{"formula": "Mg16Co15SnGe16", "sg": "I-42m", "xc": "r2SCAN", "remark": "the magnetic order is undecided", "largest atomic moment [μB]": 1.09, "magnetisation [T]": 0.00, "size of the spin polarisation at Fermi level [%]": 0.00}
{"formula": "Li2Mn2C12O12·2H2O", "sg": "P21/c", "xc": "r2SCAN", "largest atomic moment [μB]": 4.20, "magnetisation [T]": 0.00, "lead of parallel spins over the best other order [meV per magnetic atom]": -4}
{"formula": "NpAsTe", "sg": "P21/m", "xc": "r2SCAN+rVV10", "largest atomic moment [μB]": 3.68, "magnetisation [T]": 0.00, "size of the spin polarisation at Fermi level [%]": 0.00, "lead of parallel spins over the best other order [meV per magnetic atom]": -164}
{"formula": "Li3Al2CrO6 (lithium aluminum chromium oxide)", "sg": "C2/m", "xc": "r2SCAN", "largest atomic moment [μB]": 2.40, "magnetisation [T]": 0.00, "lead of parallel spins over the best other order [meV per magnetic atom]": -3}
{"formula": "Zn15RuO16", "sg": "P1", "xc": "r2SCAN", "remark": "the magnetic order is undecided", "largest atomic moment [μB]": 2.29, "magnetisation [T]": 0.12, "lead of parallel spins over the best other order [meV per magnetic atom]": -1}
{"formula": "Sr9Sn3N2 (strontium tin nitride)", "sg": "P-3m1", "xc": "r2SCAN+rVV10", "largest atomic moment [μB]": 0.02, "magnetisation [T]": 0.02, "size of the spin polarisation at Fermi level [%]": 26}
{"formula": "Sc5Mo2 intermetallic", "sg": "I4/mmm", "xc": "r2SCAN", "remark": "the magnetic order is undecided", "largest atomic moment [μB]": 0.60, "magnetisation [T]": 0.00, "size of the spin polarisation at Fermi level [%]": 0.00, "lead of parallel spins over the best other order [meV per magnetic atom]": -1}
{"formula": "MoFe2B4 (molybdenum iron boride)", "sg": "Immm", "xc": "r2SCAN", "largest atomic moment [μB]": 1.92, "magnetisation [T]": 0.00, "size of the spin polarisation at Fermi level [%]": 0.00, "lead of parallel spins over the best other order [meV per magnetic atom]": -86}
{"formula": "Pb7NiTi8O24", "sg": "Pm", "xc": "B3LYP", "remark": "the magnetic order is undecided", "largest atomic moment [μB]": 1.63, "magnetisation [T]": 0.04}
{"formula": "CrTi3Te8 (chromium titanium telluride)", "sg": "C2/m", "xc": "r2SCAN+rVV10", "largest atomic moment [μB]": 2.99, "magnetisation [T]": 0.00, "size of the spin polarisation at Fermi level [%]": 0.00, "lead of parallel spins over the best other order [meV per magnetic atom]": -8}
{"formula": "Ca7Ni12MoO32 (calcium nickel molybdenum oxide)", "sg": "P1", "xc": "r2SCAN+U", "remark": "the magnetic order is undecided", "largest atomic moment [μB]": 0.96, "magnetisation [T]": 0.08, "lead of parallel spins over the best other order [meV per magnetic atom]": 0.0}
{"formula": "Cr3Pt12Al", "sg": "P4/mmm", "xc": "r2SCAN", "remark": "the magnetic order is undecided", "largest atomic moment [μB]": 3.11, "magnetisation [T]": 0.44, "size of the spin polarisation at Fermi level [%]": 49, "lead of parallel spins over the best other order [meV per magnetic atom]": 0.0}
{"formula": "Gd2NiRu3 intermetallic", "sg": "R-3m", "xc": "r2SCAN", "largest atomic moment [μB]": 7.16, "magnetisation [T]": 1.53, "size of the spin polarisation at Fermi level [%]": 17, "lead of parallel spins over the best other order [meV per magnetic atom]": 22}
{"formula": "Hf3Co intermetallic", "sg": "Cmcm", "xc": "r2SCAN", "largest atomic moment [μB]": 0.87, "magnetisation [T]": 0.00, "size of the spin polarisation at Fermi level [%]": 0.00, "lead of parallel spins over the best other order [meV per magnetic atom]": -19}
{"formula": "Mg31NbC48 (magnesium niobium carbide)", "sg": "Cm", "xc": "r2SCAN", "largest atomic moment [μB]": 0.36, "magnetisation [T]": 0.00, "lead of parallel spins over the best other order [meV per magnetic atom]": -3}
{"formula": "CeCuGeH", "sg": "P-3m1", "xc": "HSE06", "largest atomic moment [μB]": 1.01, "magnetisation [T]": 0.02}